First-principles data

With DFT (PBE), we obtain for Na4B2O5 [C2/c] a mean distance from Na to its 4 nearest neighbours of 2.399 Å.